Computed values

r²SCAN+rVV10 predicts that a 5-atom Ru cluster on TiN(111), with a full layer of O in the places of the next N, and H on one O in three (most stable cluster geometry obtained, surface reaction not included) (remark: this method missed its lab check; rests on an intact structure that is metastable against reacting with the surface; an idealized termination) has an E_b = [n E_adatom/slab − E_cluster/slab − (n − 1) E_slab]/n of 1.84 eV, a detachment energy of one atom to an isolated adatom of 2.88 eV, an E/atom above the bulk metal of 3.12 eV, a per-atom atomisation energy of the adsorbed cluster into gas-phase atoms, leaving the clean slab of 3.55 eV and a fragmentation energy into adsorbed clusters of 3 and 2 atoms of 3.47 eV.